With HSE06 on r²SCAN geometries, we obtain for an O atom (neighbours Ga at 1.82 Å (which has 3 O), In at 2.18 Å (5 O), In at 2.18 Å (6 O); 3.13 Å from the defect) at an O vacancy (charge +1; the missing O was bonded to 3 In and 1 Ga; nearest metals In at 1.7 Å, Ga at 2.0 Å, In at 2.5 Å, In at 2.5 Å and Zn at 3.3 Å) in InGaZnO$_{4}$ (amorphous, low density, 5.53 g/cm³) (remark: not checked against measurements; a learned potential made the glass; this form is never the stable one in HSE06) a ¹⁷O a$_{iso}$ of -33.9 MHz, a ¹⁷O hyperfine coupling A$_{xx}$ (smallest-magnitude principal value) of -22.7 MHz, a principal ¹⁷O HFCC (middle in magnitude) of -23.0 MHz and a largest-magnitude principal value of the ¹⁷O hyperfine tensor of -56.0 MHz. Calculations on (ethylcyclopentadienyl)(pyrrolyl)ruthenium adsorbed on a full inhibitor layer of bis(dimethylamino)dimethylsilane (bound by SiMe2(NMe2)2 + H* → SiC4H12N* + C2H7N; 2.1 per nm²), less one molecule per cell, on non-crystalline SiO$_{2}$ with 4.1 surface OH groups per square nanometer (1.45 nm² cell, gas at 10 Pa) with transition-state theory on HSE06-D3(BJ)//r²SCAN+rVV10 (remark: not checked against measurements; one patch of a glass that a learned potential made; the reference layer relaxed to a lower form; the slab has a lower form; with estimated vibrations) yield a log10 of the equilibrium site occupancy (fraction of sites) by the intact molecule at 250 °C, neglecting reactions of -3.2.